DFT results

Calculations on orthorhombic Ga3InPNSb2 (Pmm2, No. 25) with PET-OMAD-S (machine-learned potential) yield a lowest optical phonon at the zone centre (negative if imaginary) of 31.13 cm⁻¹. With MACE-MPA-0 (machine-learned potential), we obtain for rhombohedral ordered Ga0.375Al0.625P0.875As0.125 (R3m, No. 160) a lowest optical phonon at the zone centre (negative if imaginary) of 41.32 cm⁻¹. Calculations on trigonal HfSc2Ba3O9 (P-3m1, No. 164) with SevenNet-0 (machine-learned potential) yield a lowest optical phonon at the zone centre (negative if imaginary) of 80.20 cm⁻¹. With GGA-PBEsol, we obtain for orthorhombic BaSeCl (Immm, No. 71) a lowest optical phonon at the zone centre (negative if imaginary) of 28.81 cm⁻¹. Calculations on rhombohedral Zn5Mg2S7 (R3m, No. 160) with PET-OMAD-S (machine-learned potential) yield a lowest optical phonon at the zone centre (negative if imaginary) of 32.09 cm⁻¹. Calculations on trigonal PbGaIO6 (P312, No. 149) with MACE-MPA-0 (machine-learned potential) yield a lowest optical phonon at the zone centre (negative if imaginary) of 75.83 cm⁻¹. Calculations on rhombohedral ordered GeS0.5Te0.5 (R3m, No. 160) with MACE-MPA-0 (machine-learned potential) yield a lowest optical phonon at the zone centre (negative if imaginary) of 63.60 cm⁻¹. With GGA-PBEsol, we obtain for monoclinic Al5N3As2 (C2, No. 5) a lowest optical phonon at the zone centre (negative if imaginary) of 148.9 cm⁻¹. Calculations on PbCdSSe (P2/m) with PET-OMAD-S (machine-learned potential) yield a lowest optical phonon at the zone centre (negative if imaginary) of -67.52 cm⁻¹. With GGA-PBEsol, we obtain for orthorhombic Al2InAs3 (Imm2, No. 44) (+2% axial strain in the [001] direction) a lowest optical phonon at the zone centre (negative if imaginary) of 64.93 cm⁻¹. Calculations on tetragonal OsNb8 (I4/mmm, No. 139) with PET-OMat-S (machine-learned potential) yield a lowest optical phonon at the zone centre (negative if imaginary) of 102.5 cm⁻¹. With PET-OMAD-S+D3(BJ) (machine-learned potential), we obtain for orthorhombic LiHTe (Pmc21, No. 26) a lowest optical phonon at the zone centre (negative if imaginary) of -100.7 cm⁻¹. With r²SCAN, we obtain for hexagonal Ir3UB2 (P6/mmm, No. 191) (under uniaxial strain of +1.5% in the [0001] direction, other dimensions fixed) (remark: doubtful) a lowest optical phonon at the zone centre (negative if imaginary) of 55.40 cm⁻¹. With SevenNet-0 (machine-learned potential), we obtain for MgSnSi2O7 (C2) a lowest optical phonon at the zone centre (negative if imaginary) of 97.62 cm⁻¹. Calculations on tetragonal Zn2OSe (P4/nmm, No. 129) with SevenNet-l3i5 (machine-learned potential) yield a lowest optical phonon at the zone centre (negative if imaginary) of -95.06 cm⁻¹. With PET-MAD-S 1.6 (machine-learned potential), we obtain for MgHg5S6 (C222) a lowest optical phonon at the zone centre (negative if imaginary) of 18.07 cm⁻¹.